- BaAs2P (space group C2/m), T = 600 K: r²SCAN+rVV10 cubic-to-harmonic force ratio in percent at classical thermal displacements 26, percent of heat-carrying phonon scattering due to four-phonon processes 11, Wigner coherence term as a percentage of total κ_L 10